crystal, symmetry, functional, polycrystalline longitudinal sound velocity [km/s], transverse wave speed c_T in a polycrystalline solid [km/s], θ_D^el [K]
wurtzite SiGe, P63mc, optB88-vdW, 6.205, 3.839, 448.7